{"compound": "the aqueous cleavage of the Si-C bond of SiF3-CF3 (a cluster model of a low-k film, as made or after a plasma) by F⁻", "system": "3 further explicit waters, etchant at 1 mol/L, associative path", "method": "PBE0-D3(BJ)/SMD//B3LYP-D4", "remark": "this method missed its lab check", "Gibbs energy barrier at 25 °C (largest rise from the reactants or any minimum reached first) [kJ/mol]": 114.3, "log10 of the Eyring rate per bond in s⁻¹ (25 °C, 1 mol/L of etchant)": -7.2}
{"compound": "the aqueous cleavage of the Si-N bond of Si(NHSiH3)(OH)2-NHSiH3 (a cluster model of silicon nitride) by H2F3⁻", "system": "3 further explicit waters, etchant at 1 mol/L, associative path", "method": "r2SCAN-D4/SMD//B3LYP-D4", "remark": "this method missed its lab check; ωB97M-V's Si-N barriers are far below those from measured etch rates", "Gibbs energy barrier at 25 °C (largest rise from the reactants or any minimum reached first) [kJ/mol]": 42.8, "log10 of the Eyring rate per bond in s⁻¹ (25 °C, 1 mol/L of etchant)": 5.3}
{"compound": "HF2⁻-mediated Si–O bond scission in the SiO2 model cluster SiF3-OSi(OH)3 in water", "system": "plus 4 explicit H2O, etchant conc. 1 M, proceeding associatively", "method": "ωB97M-V/C-PCM//B3LYP-D4", "remark": "this method missed its lab check", "Gibbs energy barrier at 25 °C (largest rise from the reactants or any minimum reached first) [kJ/mol]": 25.1, "log10 of the Eyring rate per bond in s⁻¹ (25 °C, 1 mol/L of etchant)": 8.4}
{"compound": "OH⁻-mediated Si–O bond scission in the SiO2 model cluster Si(OSiH3)F2-OSiH3 in water", "system": "plus 2 explicit H2O, etchant conc. 1 M, proceeding associatively", "method": "ωB97M-V/SMD//B3LYP-D4", "remark": "this method missed its lab check", "Gibbs energy barrier at 25 °C (largest rise from the reactants or any minimum reached first) [kJ/mol]": 60.7, "log10 of the Eyring rate per bond in s⁻¹ (25 °C, 1 mol/L of etchant)": 2.2}
{"compound": "aqueous cleavage of the Si-B bond of Si(OH)3-BH3⁻ (a cluster model of boron-doped silicon) by F⁻", "system": "3 further explicit waters, etchant at 1 mol/L, a second alternative to the lowest path found, dissociative path", "method": "r2SCAN-D4/SMD//B3LYP-D4", "remark": "this method missed its lab check; continuum solvation is poor at so high a charge", "Gibbs energy barrier at 25 °C (largest rise from the reactants or any minimum reached first) [kJ/mol]": 131.7}
{"compound": "Si-N bond-breaking reaction in wet etching of silicon nitride by aqueous H3PO4 plus H3O⁺ (cluster model Si(NHSiH3)(NH2)2-NH2)", "system": "second alternative pathway (not the lowest found), associative, +3 explicit H2O, 1 M etchant preassociated", "method": "r2SCAN-D4/SMD//B3LYP-D4", "remark": "this method missed its lab check; ωB97M-V's Si-N barriers are far below those from measured etch rates", "Gibbs energy barrier at 25 °C (largest rise from the reactants or any minimum reached first) [kJ/mol]": 44.8}
{"compound": "Si-C bond cleavage of SiF3-CH=CH2 by HF2⁻ (aq), a model cluster for low-k dielectric films, pristine or plasma-treated", "system": "plus 3 explicit H2O, etchant conc. 1 M, proceeding associatively", "method": "ωB97M-V/C-PCM//B3LYP-D4", "remark": "this method missed its lab check", "Gibbs energy barrier at 25 °C (largest rise from the reactants or any minimum reached first) [kJ/mol]": 85.7, "log10 of the Eyring rate per bond in s⁻¹ (25 °C, 1 mol/L of etchant)": -2.2}
{"compound": "the aqueous cleavage of the W-O bond of WO2(OH)-OWO2OH (a cluster model of WO3) by HF2⁻", "system": "1 further explicit water, etchant at 1 mol/L, an alternative to the lowest path found, direct path with no adduct", "method": "PBE0-D3(BJ)/SMD//B3LYP-D4", "remark": "this method missed its lab check; the metal has fewer neighbors than in many solids, so may react far more easily than its film; the metal may hold too few waters; with so few waters the barrier may be far off; ωB97M-V's barriers on metals are below measured ones; forms with a further bridge, which can be much lower, were left out", "Gibbs energy barrier at 25 °C (largest rise from the reactants or any minimum reached first) [kJ/mol]": 22.6}
{"compound": "the aqueous cleavage of the Si-N bond of Si(OH)3-N(CH3)SiH3 (a cluster model of SiCN) by acid hydrolysis with H3O⁺", "system": "3 further explicit waters, etchant at 1 mol/L, associative path", "method": "r2SCAN-D4/SMD//B3LYP-D4", "remark": "this method missed its lab check; ωB97M-V's Si-N barriers are far below those from measured etch rates", "Gibbs energy barrier at 25 °C (largest rise from the reactants or any minimum reached first) [kJ/mol]": 30.5, "log10 of the Eyring rate per bond in s⁻¹ (25 °C, 1 mol/L of etchant)": 7.5}
{"compound": "H3PO4 attack on a Ge(OH)3-OGe(OH)3 cluster representing GeO2 with Ge–O bond rupture in aqueous medium", "system": "no extra explicit H2O, [etchant] = 1 M, associative mechanism", "method": "ωB97M-V/SMD//B3LYP-D4", "remark": "this method missed its lab check", "Gibbs energy barrier at 25 °C (largest rise from the reactants or any minimum reached first) [kJ/mol]": 34.3, "log10 of the Eyring rate per bond in s⁻¹ (25 °C, 1 mol/L of etchant)": 6.8, "log10 of the second-order Eyring rate constant per bond in L mol⁻¹ s⁻¹ (25 °C, dilute limit)": 8.3}
{"compound": "aqueous HF2⁻ etch step that cleaves the Si-H bond of SiH2(NH2)-H (a cluster representing H-rich nitride or polysilazane)", "system": "microsolvated by 3 extra waters, 1 mol/L etchant, associative route, not the most favorable path found", "method": "ωB97M-V/SMD//B3LYP-D4", "remark": "this method missed its lab check", "Gibbs energy barrier at 25 °C (largest rise from the reactants or any minimum reached first) [kJ/mol]": 70.9}
{"compound": "splitting of the germanium–oxygen bond of Ge(OH)3-OSiH3, a cluster mimicking the oxide formed from SiGe, by a water molecule in aqueous solution", "system": "associative pathway in pure water, 6 extra explicit H2O", "method": "LC-ωPBE-D3(BJ)/SMD//B3LYP-D4", "remark": "this method missed its lab check", "Gibbs energy barrier at 25 °C (largest rise from the reactants or any minimum reached first) [kJ/mol]": 47.1, "log10 of the Eyring rate per bond in s⁻¹ (25 °C, in pure water)": 4.5}
{"compound": "the aqueous cleavage of the In-As bond of InCl2(H2O)-AsH2 (a cluster model of InAs) by HF", "system": "3 further explicit waters, etchant at 1 mol/L, an alternative to the lowest path found, a path on which the metal first binds the new group", "method": "ωB97M-V/SMD//B3LYP-D4", "remark": "this method missed its lab check; the vibrations don't confirm a saddle; the metal has fewer neighbors than in many solids, so may react far more easily than its film; the metal may hold too few waters; ωB97M-V's barriers on metals are below measured ones", "Gibbs energy barrier at 25 °C (largest rise from the reactants or any minimum reached first) [kJ/mol]": 78.6}
{"compound": "the aqueous cleavage of the Ge-O bond of Ge(GeH3)(OH)2-OGeH3 (a cluster model of germanium's native oxide) by H2O2 (keeping its O-O bond)", "system": "3 further explicit waters, etchant at 1 mol/L, an alternative to the lowest path found, associative path", "method": "ωB97M-V/SMD//B3LYP-D4", "remark": "this method missed its lab check", "Gibbs energy barrier at 25 °C (largest rise from the reactants or any minimum reached first) [kJ/mol]": 85.2}
{"compound": "rupture of the Si–N linkage upon H2F3⁻ attack on Si(NHSiH3)2(NH2)–NH2 (a molecular model of silicon nitride) in aqueous media", "system": "plus 3 explicit H2O, etchant conc. 1 M, proceeding associatively", "method": "ωB97M-V/SMD//B3LYP-D4", "remark": "this method missed its lab check; another path, with a much lower barrier, may be taken instead; a deeper minimum may come first, from which it would be higher; ωB97M-V's Si-N barriers are far below those from measured etch rates", "Gibbs energy barrier at 25 °C (largest rise from the reactants or any minimum reached first) [kJ/mol]": 22.3, "log10 of the Eyring rate per bond in s⁻¹ (25 °C, 1 mol/L of etchant)": 8.9}
{"compound": "HF2⁻-mediated Ge–Si bond scission in the SiGe model cluster GeH2(SiH3)-SiH3 in water", "system": "4 extra explicit H2O, [etchant] = 1 M, direct route, no adduct", "method": "PBE0-D3(BJ)/SMD//B3LYP-D4", "remark": "this method missed its lab check; ωB97M-V's barriers for Ge and SiGe are far above those from measured etch rates", "Gibbs energy barrier at 25 °C (largest rise from the reactants or any minimum reached first) [kJ/mol]": 157.2, "log10 of the Eyring rate per bond in s⁻¹ (25 °C, 1 mol/L of etchant)": -14.7}
{"compound": "the aqueous cleavage of the Ti-O bond of Ti(OH)2F-OTi(OH)3 (a cluster model of TiO2) by H3PO4", "system": "3 further explicit waters, etchant at 1 mol/L, a path on which the metal first binds the new group", "method": "LC-ωPBE-D3(BJ)/SMD//B3LYP-D4", "remark": "this method missed its lab check; the vibrations don't confirm a saddle; the metal has fewer neighbors than in many solids, so may react far more easily than its film; the metal may hold too few waters; ωB97M-V's barriers on metals are below measured ones; forms with a further bridge, which can be much lower, were left out", "Gibbs energy barrier at 25 °C (largest rise from the reactants or any minimum reached first) [kJ/mol]": 49.1}
{"compound": "F⁻ attack on an AlF2(H2O)-NHAl(OH)2(H2O) cluster representing AlN with Al–N bond rupture in aqueous medium", "system": "explicit solvation by 3 further H2O, 1 mol dm⁻³ etchant, mechanism in which the metal first coordinates the new ligand", "method": "PBE0-D3(BJ)/SMD//B3LYP-D4", "remark": "this method missed its lab check; the metal has fewer neighbors than in many solids, so may react far more easily than its film; the metal may hold too few waters; ωB97M-V's barriers on metals are below measured ones; forms with a further bridge, which can be much lower, were left out", "Gibbs energy barrier at 25 °C (largest rise from the reactants or any minimum reached first) [kJ/mol]": 40.9, "log10 of the Eyring rate per bond in s⁻¹ (25 °C, 1 mol/L of etchant)": 5.6}
{"compound": "aqueous oxidation of the Si-Sb bond of SiH2(OH)-SbH2 (a cluster model of antimony-doped silicon) by H2O2 with HF", "system": "3 further explicit waters, etchant at 1 mol/L, its parts already together, a second alternative to the lowest path found, multistep oxidation", "method": "ωB97M-V/C-PCM//B3LYP-D4", "remark": "this method missed its lab check", "Gibbs energy barrier at 25 °C (largest rise from the reactants or any minimum reached first) [kJ/mol]": 106.3}
{"compound": "HF2⁻-mediated Si–O bond scission in the SiO2 model cluster SiF3-OSiH3 in water", "system": "plus 6 explicit H2O, etchant conc. 1 M, proceeding associatively", "method": "ωB97M-V/SMD//B3LYP-D4", "remark": "this method missed its lab check", "Gibbs energy barrier at 25 °C (largest rise from the reactants or any minimum reached first) [kJ/mol]": 29.4, "log10 of the Eyring rate per bond in s⁻¹ (25 °C, 1 mol/L of etchant)": 7.6, "log10 of the second-order Eyring rate constant per bond in L mol⁻¹ s⁻¹ (25 °C, dilute limit)": 7.6}
{"compound": "H3O⁺-mediated Y–O bond hydrolysis in Y(OH)F(H2O)–OY(OH)2(H2O) (Y2O3 cluster model) in aqueous solution", "system": "3 extra explicit H2O, [etchant] = 1 M, hydrolysis pathway", "method": "LC-ωPBE-D3(BJ)/SMD//B3LYP-D4", "remark": "this method missed its lab check; the metal has fewer neighbors than in many solids, so may react far more easily than its film; the metal may hold too few waters; ωB97M-V's barriers on metals are below measured ones; forms with a further bridge, which can be much lower, were left out", "Gibbs energy barrier at 25 °C (largest rise from the reactants or any minimum reached first) [kJ/mol]": 45.6}
{"compound": "aqueous oxidation of the Si-Sb bond of Si(OH)3-SbH2 (a cluster model of antimony-doped silicon) by peracetic acid", "system": "3 further explicit waters, etchant at 1 mol/L, a second alternative to the lowest path found, multistep oxidation", "method": "ωB97M-V/C-PCM//B3LYP-D4", "remark": "this method missed its lab check; rough, as a constrained structure stands in for a saddle", "Gibbs energy barrier at 25 °C (largest rise from the reactants or any minimum reached first) [kJ/mol]": 85.8}
{"compound": "H3O⁺-assisted acid hydrolysis of the Ge-Ge σ bond in GeH(OH)2-GeH3 in water (cluster model of germanium)", "system": "3 extra explicit H2O, [etchant] = 1 M, direct route, no adduct", "method": "ωB97M-V/SMD//B3LYP-D4", "remark": "this method missed its lab check; probably too high, as the hydronium must stay beside the bond; ωB97M-V's barriers for Ge and SiGe are far above those from measured etch rates", "Gibbs energy barrier at 25 °C (largest rise from the reactants or any minimum reached first) [kJ/mol]": 193.4, "log10 of the Eyring rate per bond in s⁻¹ (25 °C, 1 mol/L of etchant)": -21.1, "log10 of the second-order Eyring rate constant per bond in L mol⁻¹ s⁻¹ (25 °C, dilute limit)": -21.1}
{"compound": "wet-chemical scission of the organosilicate low-k model compound Si(OH)2F–CH3 at its Si–C bond by two molecules of HF in aqueous medium", "system": "reactants plus 3 explicit H2O, preformed etchant complex conc. 1 M, associative mechanism, alt. to lowest path found", "method": "LC-ωPBE-D3(BJ)/SMD//B3LYP-D4", "remark": "this method missed its lab check", "Gibbs energy barrier at 25 °C (largest rise from the reactants or any minimum reached first) [kJ/mol]": 156.1}
{"compound": "F⁻ attack on an InCl2(H2O)-OIn(OH)2(H2O) cluster representing In2O3 with In–O bond rupture in aqueous medium", "system": "3 additional explicit water molecules, 1 M etchant, alternative to the lowest pathway found, incoming group binds to the metal first", "method": "ωB97M-V/SMD//B3LYP-D4", "remark": "this method missed its lab check; the metal has fewer neighbors than in many solids, so may react far more easily than its film; the metal may hold too few waters; ωB97M-V's barriers on metals are below measured ones; forms with a further bridge, which can be much lower, were left out", "Gibbs energy barrier at 25 °C (largest rise from the reactants or any minimum reached first) [kJ/mol]": 56.0}
{"compound": "aqueous-phase reaction of HF, with H3O⁺, on SiF3-H that breaks its Si-H bond", "system": "reactants plus 3 explicit H2O, preformed etchant complex conc. 1 M, associative mechanism, alt. to lowest path found", "method": "DLPNO-CCSD(T)/CBS//B3LYP-D4 plus ωB97M-V/SMD solvation", "remark": "this method missed its lab check", "Gibbs energy barrier at 25 °C (largest rise from the reactants or any minimum reached first) [kJ/mol]": 76.2}
{"compound": "H3PO4-facilitated water attack on cluster-modeled SiGe (Ge(OH)3-SiH3) with Ge-Si bond rupture in an aqueous medium", "system": "microsolvated by 3 extra waters, 1 mol/L etchant, associative route, not the most favorable path found", "method": "r2SCAN-D4/SMD//B3LYP-D4", "remark": "this method missed its lab check; ωB97M-V's barriers for Ge and SiGe are far above those from measured etch rates", "Gibbs energy barrier at 25 °C (largest rise from the reactants or any minimum reached first) [kJ/mol]": 167.6}
{"compound": "oxidative attack of aqueous H2O2, together with NH3, on the Ge–Si bond of the SiGe model cluster Ge(SiH3)2(OH)-SiH3", "system": "explicit solvation +3 H2O, 1 M etchant, components pre-bound, alternative to the lowest path located, stepwise oxidation", "method": "LC-ωPBE-D3(BJ)/SMD//B3LYP-D4", "remark": "this method missed its lab check; the vibrations don't confirm a saddle; ωB97M-V's barriers for Ge and SiGe are far above those from measured etch rates", "Gibbs energy barrier at 25 °C (largest rise from the reactants or any minimum reached first) [kJ/mol]": 91.5}
{"compound": "acidic Hf–N hydrolysis of Hf(OH)3-NH2 (oxidized Hf nitride surface cluster) with H3O⁺(aq)", "system": "3 extra explicit H2O, [etchant] = 1 M, hydrolysis pathway", "method": "r2SCAN-D4/SMD//B3LYP-D4", "remark": "this method missed its lab check; the metal has fewer neighbors than in many solids, so may react far more easily than its film; the metal may hold too few waters; ωB97M-V's barriers on metals are below measured ones", "Gibbs energy barrier at 25 °C (largest rise from the reactants or any minimum reached first) [kJ/mol]": 43.6, "log10 of the Eyring rate per bond in s⁻¹ (25 °C, 1 mol/L of etchant)": 5.2}
{"compound": "HF2⁻-mediated Si–Ge bond scission in the SiGe model cluster Si(GeH3)(OH)F-GeH3 in water", "system": "plus 3 explicit H2O, etchant conc. 1 M, proceeding associatively", "method": "LC-ωPBE-D3(BJ)/SMD//B3LYP-D4", "remark": "this method missed its lab check; the vibrations don't confirm a saddle; ωB97M-V's barriers for Ge and SiGe are far above those from measured etch rates", "Gibbs energy barrier at 25 °C (largest rise from the reactants or any minimum reached first) [kJ/mol]": 62.9, "log10 of the Eyring rate per bond in s⁻¹ (25 °C, 1 mol/L of etchant)": 1.8}
{"compound": "the aqueous cleavage of the Ge-Si bond of GeH2(SiH3)-SiH3 (a cluster model of SiGe) by HF with H3O⁺", "system": "3 further explicit waters, etchant at 1 mol/L, its parts already together, dissociative path", "method": "ωB97M-V/C-PCM//B3LYP-D4", "remark": "this method missed its lab check; ωB97M-V's barriers for Ge and SiGe are far above those from measured etch rates", "Gibbs energy barrier at 25 °C (largest rise from the reactants or any minimum reached first) [kJ/mol]": 190.4, "log10 of the Eyring rate per bond in s⁻¹ (25 °C, 1 mol/L of preassociated etchant)": -20.6}
{"compound": "Si-N cleavage reaction in the SiN_x wet etch by aqueous H3PO4 (model cluster Si(NH2)2(OH)-NHSiH3)", "system": "plus 3 explicit H2O, etchant conc. 1 M, proceeding associatively", "method": "ωB97M-V/C-PCM//B3LYP-D4", "remark": "this method missed its lab check; probably overstates the barrier, as another protonated group would leave first; ωB97M-V's Si-N barriers are far below those from measured etch rates", "Gibbs energy barrier at 25 °C (largest rise from the reactants or any minimum reached first) [kJ/mol]": 65.2, "log10 of the Eyring rate per bond in s⁻¹ (25 °C, 1 mol/L of etchant)": 1.4}